crystal	space group	case	functional	remark	result
a-InGaZnO (In:Ga:Zn = 2:1:2)	-	Zn atom (bonded to 4 O at 1.93 to 2.02 Å), pristine, quenched model 6	r2SCAN	such values missed their lab check; a learned potential made the glass	quadrupole coupling C_Q of ⁶⁷Zn 16.5 MHz; field-gradient asymmetry η 0.73
unsupported 8-cation-layer (011) slab cleaved from ferroelectric o-ZrO2 (Pca21)	-	polar axis along c, 1 O replaced by NH on each surface per 38 Å² cell	r²SCAN on r²SCAN+rVV10 geometries	not checked against measurements; it may have no barrier to the lower form; sensitive to the arrangement of H; only metastable	vacuum level at the polarization's positive face minus that at its negative face -1.07 eV
Si	Fd-3m	interstitial La at the perfect 60° dislocation, Burgers vector 1/2⟨110⟩, line along ⟨110⟩, glide plane (111), core structure: glide set, with a 5/7 ring and its core atoms paired along the line, one defect per 15.4 Å of line	dielectric-dependent r²SCAN hybrid on r²SCAN geometries	the same calculation in r2SCAN missed its lab check	binding energy to the dislocation (positive if they attract, charge +1) 4.34 eV
amorphous indium-zinc oxide (2:1 In:Zn)	-	O atom (neighbours In at 2.13 Å (which has 6 O), In at 2.18 Å (5 O), In at 2.19 Å (6 O), In at 2.23 Å (4 O); 2.61 Å from the defect) at an O vacancy with one H 3.1 Å away (charge 0; as H on metal; the missing O was bonded to 3 In and 1 Zn; the metals nearest to the vacant site are In at 1.8 Å, In at 2.2 Å, In at 2.2 Å, In at 3.4 Å and In at 3.5 Å)	r2SCAN	not checked against measurements; a learned potential made the glass; the structure isn't a minimum in HSE06; this form is never the stable one in HSE06	isotropic ¹⁷O hyperfine coupling -22.3 MHz; principal ¹⁷O hyperfine value (smallest in size) -13.5 MHz; principal ¹⁷O hyperfine value (middle in size) -14.0 MHz; principal ¹⁷O hyperfine value (largest in size) -39.3 MHz
gallium monoarsenide	-	Se_{As}-H_{i} associate, charge +1, spin 1/2, about C3v symmetry, nucleus: Ga with 4 As at 2.44 to 2.45 Å, 6.82 Å from the atom with the most spin, mean of 3 alike	DD-PBE0 on HSE06 geometries	this charge is never the stable one	net spin on the atom (in its Voronoi cell) 0.013 electrons
otherwise H-terminated Ge(001)-(2×1)	-	reaction BCl2* + H* → BCl* + HCl(g) (elimination from an adsorbed fragment; the group's Cl leaves with the other site's H, and its B atom bonds to that site) at the two atoms of one dimer (Ge-BCl2 and Ge-H), 2.56 nm² slab cell	r²SCAN+rVV10	other bonds change too	zero-point correction to the reaction energy (to the separated products) -0.07 eV
reaction MoO2Br2(g) + 5/3 BH3(g) → Mo(s) + 2/3 BBr3(g) + BH2OH(g) + H2O(g)	-	-	ωB97M(2) with measured sublimation enthalpies	the same calculation in ωB97M-V missed its lab check	reaction enthalpy at 298 K -2.71 eV
gas-phase dissociative ionization e⁻ + SiH2(NMe2) → SiH2 + NMe2⁺ (rearranged) + 2 e⁻	-	-	B2GP-PLYP-D3(BJ)//ωB97X-D3(BJ)	not checked against measurements	thermochemical threshold energy at 0 K 8.79 eV
a-InGaZnO (In:Ga:Zn = 1:3:2)	-	O atom (bonded to 1 In and 2 Ga; 3.74 Å from the defect) (the higher in coupling of 2 such) at interstitial H (charge +1; as a hydroxyl; nearest metals Ga at 2.4 Å, In at 2.5 Å, In at 2.5 Å, Zn at 2.7 Å and Ga at 2.9 Å)	LAK on r²SCAN geometries	such values missed their lab check; a learned potential made the glass	quadrupole coupling C_Q of ¹⁷O 5.54 MHz
cleavage of the Si-O bond of Si(OH)2-O by H3PO4 with H3O⁺ in aqueous solution, ring Si(OH)2O(SiH2O)2 (cluster model of strained SiO2)	-	with 3 extra water molecules treated explicitly, 1 mol L⁻¹ preassembled etchant, via an associative pathway	ωB97M-V/SMD//B3LYP-D4	this method missed its lab check	electronic energy of the product complex relative to the separated reactants -54.0 kJ/mol
hydroxylated (101) face of α-cristobalite SiO2 with 4.9 OH nm⁻² present as single silanols	-	band of the skeletal bend at CH bonded to two C and Hf (mixed with the bend of CH bonded to two C and Hf; skeletal bend at Hf bonded to 10 C, Cl and O; the higher in wavenumber of 2 such; 4 modes per cell) at the reacting site after the step O-H* + HfCp2Cl2 → O-Hf(C5H5)2Cl* + HCl, lateral cell size 1.6 nm²	r²SCAN+rVV10	such values missed their lab check in r2SCAN+rVV10; the product may have lower forms	harmonic wavenumber of the band's lowest mode 858 cm-1; harmonic wavenumber of the band's highest mode 862 cm-1
(Sr, Zr) co-substituted perovskite CaTiO3 (1 Sr on Ca sites and 1 Zr on Ti sites per 8 formula units)	-	P1, one SQS, σij = 0, pseudocubic frame with a ≤ b ≤ c	LDA	not checked against measurements; the perovskite cell's tilts and polarity may come from its cation order; the cell is polar, so this may be a frozen ferroelectric's response; includes local shifts around the defects	ionic polarization from formal charges 6.5 μC/cm²
the reaction SiH2Cl2* → SiHCl2* + H* on Si-terminated MnP-type RhSi(011) (axes b < a < c) precovered with 12.6 Si per nm²	-	1.58 nm² cell	RPBE//rev-vdW-DF2	the search may have missed a lower arrangement of the layer; the reactant is unbound in this method, so this means little	activation barrier from the adsorbed reactant 0.63 eV
short-circuited ZrN(111)/Zn0.67Mg0.33O(0001)/ZrN(111) capacitor with a wurtzite film and N-terminated electrodes	-	8-cation-layer film, minority cations ordered in zigzag chains, NaCl-type ZrN electrodes strained to the film's lattice, monodomain, sharp interfaces	r²SCAN+rVV10	not checked against measurements; an electrode reconstructed; a band edge is near the Fermi level in r2SCAN+rVV10, so carriers may spill into the film	out-of-plane zero-field polarization of the structure in the film's middle (counted from the layered hexagonal structure) 80.9 μC/cm²; electric displacement field in the film's middle 79.6 μC/cm²
a-InGaZnO (In:Ga:Zn = 3:2:1)	-	In atom (bonded to 5 O at 2.09 to 2.17 Å), pristine, quenched model 7	r2SCAN	such values missed their lab check, which had only other elements; a learned potential made the glass	quadrupole coupling C_Q of ¹¹⁵In 290 MHz; field-gradient asymmetry η 0.11
gas-phase ligand exchange SiH2(CH3)2 + SiH4 → SiH3CH3 + SiH3CH3	-	-	transition-state theory with Eckart tunneling on PW6B95-D3(BJ)//ωB97X-D3(BJ)	not checked against measurements	log10 of the rate constant in cm³ molecule⁻¹ s⁻¹ (100 °C, high-pressure limit) -52.7; log10 of the rate constant in cm³ molecule⁻¹ s⁻¹ (200 °C, high-pressure limit) -44.4; log10 of the rate constant in cm³ molecule⁻¹ s⁻¹ (300 °C, high-pressure limit) -38.9; log10 of the rate constant in cm³ molecule⁻¹ s⁻¹ (400 °C, high-pressure limit) -35.1